DFT results

When monoclinic WNbS4 in Cm, no. 8 is calculated with r2SCAN+D3(BJ), the shortest S–neighbor distance in the first coordination shell is 2.405 angstrom and the maximum distance from S to its first-shell neighbors is 2.472 angstrom.
We ran rev-vdW-DF2 on Pd2Se3S in Pc and found that its shortest S–neighbor distance in the first coordination shell is 2.285 angstrom and its maximum distance from S to its first-shell neighbors is 2.380 angstrom.
When Al2S3 in Cc is calculated with DFT (PBEsol), the shortest S–neighbor distance in the first coordination shell is 2.182 angstrom and the maximum distance from S to its first-shell neighbors is 2.313 angstrom.
We ran DFT (PBEsol) on monoclinic Ag6GeCrS8 in Pm, no. 6 and found that its shortest S–neighbor distance in the first coordination shell is 2.084 angstrom and its maximum distance from S to its first-shell neighbors is 2.497 angstrom.
When monoclinic Pb6S3Se2Te in P2/m, no. 10 is calculated with DFT (PBEsol), the shortest S–neighbor distance in the first coordination shell is 3.017 angstrom and the maximum distance from S to its first-shell neighbors is 3.055 angstrom.
We ran DFT-LDA on a 2D sheet of GaIn3Se3S (-2.4% biaxial strain in its plane) (remark: doubtful) and found that its shortest S–neighbor distance in the first coordination shell is 2.304 angstrom.
We ran r2SCAN+D3(BJ) on monoclinic ReMoS4 in C2/m, no. 12 and found that its shortest S–neighbor distance in the first coordination shell is 2.363 angstrom and its maximum distance from S to its first-shell neighbors is 2.447 angstrom.